First-principles data

ordered W0.5Mo0.5Se2 (P-6m2); r²SCAN; density-of-states mass of the electrons: 2.31 mₑ; electron mass in the lightest direction: 0.57 mₑ; electron mass in the heaviest direction: 8.88 mₑ; electrons' distance to the next band at their edge: 0.32 eV; density-of-states mass of the holes: 1.02 mₑ; hole mass in the lightest direction: 1.00 mₑ
Ag3 Cl1 I2 (R3m); r2SCAN+D4; density-of-states mass of the electrons: 0.24 mₑ; electrons' least distance to the next band, among the states near their edge: 2.14 eV; electron mass in the lightest direction: 0.22 mₑ; electron mass in the heaviest direction: 0.27 mₑ; electrons' distance to the next band at their edge: 2.33 eV; density-of-states mass of the holes: 4.08 mₑ
Cl1 Ga1 Se1 (Pnnm); r2SCAN+D4; density-of-states mass of the electrons: 0.35 mₑ; electrons' least distance to the next band, among the states near their edge: 0.33 eV; electron mass in the lightest direction: 0.21 mₑ; electron mass in the heaviest direction: 0.57 mₑ; electrons' distance to the next band at their edge: 0.54 eV; density-of-states mass of the holes: 5.65 mₑ
Li1 S2 Sb1 (C2/c); r2SCAN+rVV10; density-of-states mass of the electrons: 0.85 mₑ; electron mass in the lightest direction: 0.12 mₑ; electron mass in the heaviest direction: 1.95 mₑ; electrons' distance to the next band at their edge: 0.21 eV; density-of-states mass of the holes: 0.24 mₑ; hole mass in the lightest direction: 0.13 mₑ
trizinc tellurate (R3); r2SCAN+rVV10; density-of-states mass of the electrons: 0.26 mₑ; electron mass in the lightest direction: 0.27 mₑ; electron mass in the heaviest direction: 0.27 mₑ; electrons' distance to the next band at their edge: 4.42 eV; density-of-states mass of the holes: 6.24 mₑ; hole mass in the lightest direction: 2.75 mₑ
rhombohedral yttrium oxide chloride; r²SCAN; density-of-states mass of the electrons: 4.00 mₑ; electron mass in the lightest direction: 0.87 mₑ; electrons' distance to the next band at their edge: 1.48 eV; density-of-states mass of the holes: 3.00 mₑ; hole mass in the lightest direction: 1.47 mₑ; hole mass in the heaviest direction: 3.42 mₑ
α-hafnium nitride iodide; r2SCAN+D4; density-of-states mass of the electrons: 1.21 mₑ; electrons' least distance to the next band, among the states near their edge: 1.56 eV; electron mass in the lightest direction: 0.29 mₑ; electrons' distance to the next band at their edge: 1.71 eV; density-of-states mass of the holes: 0.71 mₑ; holes' least distance to the next band, among the states near their edge: 0.19 eV
Ac2 Co1 Fe1 O6 (C2/m); r2SCAN+U; density-of-states mass of the electrons: 1.92 mₑ; electrons' least distance to the next band, among the states near their edge: 0.01 eV; electron mass in the lightest direction: 0.77 mₑ; electron mass in the heaviest direction: 1.48 mₑ; electrons' distance to the next band at their edge: 0.05 eV; density-of-states mass of the holes: 3.91 mₑ
GaTeBr (Pnnm); r2SCAN+rVV10; density-of-states mass of the electrons: 1.22 mₑ; electron mass in the lightest direction: 0.22 mₑ; electron mass in the heaviest direction: 2.36 mₑ; electrons' distance to the next band at their edge: 0.20 eV; density-of-states mass of the holes: 0.96 mₑ; hole mass in the lightest direction: 0.41 mₑ
antimony selenide bromide (Pnma); r2SCAN+D4; density-of-states mass of the electrons: 1.14 mₑ; electrons' least distance to the next band, among the states near their edge: 0.00 eV; electron mass in the lightest direction: 0.24 mₑ; electron mass in the heaviest direction: 0.72 mₑ; electrons' distance to the next band at their edge: 0.35 eV; density-of-states mass of the holes: 1.41 mₑ
Br1 Cu1 Hg1 Se1 (Pmma); r2SCAN+D4; density-of-states mass of the electrons: 0.35 mₑ; electrons' least distance to the next band, among the states near their edge: 0.70 eV; electron mass in the lightest direction: 0.25 mₑ; electron mass in the heaviest direction: 0.55 mₑ; electrons' distance to the next band at their edge: 0.82 eV; density-of-states mass of the holes: 2.76 mₑ
Cu1 Hf1 S5 Ta1 (Cmc21); r2SCAN+rVV10; density-of-states mass of the electrons: 1.34 mₑ; electron mass in the lightest direction: 0.21 mₑ; electron mass in the heaviest direction: 8.90 mₑ; electrons' distance to the next band at their edge: 0.06 eV; density-of-states mass of the holes: 0.81 mₑ; hole mass in the lightest direction: 0.19 mₑ